{"compound": "Be5As2Se2", "space_group": "P-4m2", "method": "diffusion Monte Carlo on cohesion (with LDA's fixed nodes, against r2SCAN)", "DMC correction to E_coh [eV per atom]": -0.21}
{"compound": "AlSeCl7", "space_group": "P1", "method": "diffusion Monte Carlo on cohesion (with LDA's fixed nodes, against r2SCAN+rVV10)", "DMC correction to E_coh [eV per atom]": -0.10}
{"compound": "SiOCl2", "space_group": "P-1", "method": "diffusion Monte Carlo on cohesion (with LDA's fixed nodes, against r2SCAN+rVV10)", "DMC correction to E_coh [eV per atom]": -0.05}
{"compound": "KAlSiO4", "space_group": "I-4", "method": "diffusion Monte Carlo on cohesion (with LDA's fixed nodes, against r2SCAN)", "DMC correction to E_coh [eV per atom]": -0.01}
{"compound": "cubic dicalcium silicide", "method": "diffusion Monte Carlo on cohesion (with LDA's fixed nodes, against r2SCAN)", "DMC correction to E_coh [eV per atom]": -0.27}
{"compound": "boron subarsenide (B6As)", "method": "diffusion Monte Carlo on cohesion (with LDA's fixed nodes, against r2SCAN)", "DMC correction to E_coh [eV per atom]": -0.13}
{"compound": "B6Se", "space_group": "Pmna", "method": "diffusion Monte Carlo on cohesion (with LDA's fixed nodes, against r2SCAN+rVV10)", "DMC correction to E_coh [eV per atom]": -0.26}
{"compound": "1T-zirconium disulfide", "method": "diffusion Monte Carlo on cohesion (with LDA's fixed nodes, against r2SCAN+rVV10)", "DMC correction to E_coh [eV per atom]": -0.14}
{"compound": "MgBe2P2", "space_group": "P-3m1", "method": "diffusion Monte Carlo on cohesion (with LDA's fixed nodes, against r2SCAN+rVV10)", "DMC correction to E_coh [eV per atom]": -0.38}
{"compound": "β-selenium dioxide", "space_group": "Pmc2_1", "method": "diffusion Monte Carlo on cohesion (with LDA's fixed nodes, against r2SCAN+rVV10)", "DMC correction to E_coh [eV per atom]": -0.29}
{"compound": "Ca7Si2Sb2", "space_group": "R-3m", "method": "diffusion Monte Carlo on cohesion (with LDA's fixed nodes, against r2SCAN)", "DMC correction to E_coh [eV per atom]": -0.22}
{"compound": "NaMgI3", "space_group": "R-3", "method": "diffusion Monte Carlo on cohesion (with LDA's fixed nodes, against r2SCAN)", "DMC correction to E_coh [eV per atom]": 0.08}
{"compound": "Be11C4N2", "space_group": "P-4m2", "method": "diffusion Monte Carlo on cohesion (with LDA's fixed nodes, against r2SCAN)", "DMC correction to E_coh [eV per atom]": -0.29}
{"compound": "lithium zinc nitride (LiZnN)", "space_group": "F-43m", "method": "diffusion Monte Carlo on cohesion (with LDA's fixed nodes, against r2SCAN)", "DMC correction to E_coh [eV per atom]": 0.06}
{"compound": "BeB7", "space_group": "Ima2", "method": "diffusion Monte Carlo on cohesion (with LDA's fixed nodes, against r2SCAN)", "DMC correction to E_coh [eV per atom]": -0.23}
{"compound": "ZrP2S6", "space_group": "P4_2/m", "method": "diffusion Monte Carlo on cohesion (with LDA's fixed nodes, against r2SCAN)", "DMC correction to E_coh [eV per atom]": 0.02}
{"compound": "YZrO2N", "space_group": "Pnma", "method": "diffusion Monte Carlo on cohesion (with LDA's fixed nodes, against r2SCAN)", "DMC correction to E_coh [eV per atom]": 0.13}
{"compound": "Ba2Ca2As2O", "space_group": "I4/mmm", "method": "diffusion Monte Carlo on cohesion (with LDA's fixed nodes, against r2SCAN+rVV10)", "DMC correction to E_coh [eV per atom]": -0.33}
{"compound": "TeSe3O8", "space_group": "Pm", "method": "diffusion Monte Carlo on cohesion (with LDA's fixed nodes, against r2SCAN)", "DMC correction to E_coh [eV per atom]": -0.15}
{"compound": "Be9B40", "space_group": "P1", "method": "diffusion Monte Carlo on cohesion (with LDA's fixed nodes, against r2SCAN)", "DMC correction to E_coh [eV per atom]": -0.26}
{"compound": "Ca(H2PO4)2·H2O", "space_group": "P-1", "method": "diffusion Monte Carlo on cohesion (with LDA's fixed nodes, against r2SCAN+rVV10)", "DMC correction to E_coh [eV per atom]": -0.10}
{"compound": "CaCO3·6H2O", "space_group": "C2/c", "method": "diffusion Monte Carlo on cohesion (with LDA's fixed nodes, against r2SCAN+rVV10)", "DMC correction to E_coh [eV per atom]": -0.08}
{"compound": "zircon-type ZrSiO4", "method": "diffusion Monte Carlo on cohesion (with LDA's fixed nodes, against r2SCAN+rVV10)", "DMC correction to E_coh [eV per atom]": -0.14}
{"compound": "BaCa2Sb2", "space_group": "P-3m1", "method": "diffusion Monte Carlo on cohesion (with LDA's fixed nodes, against r2SCAN+rVV10)", "DMC correction to E_coh [eV per atom]": -0.33}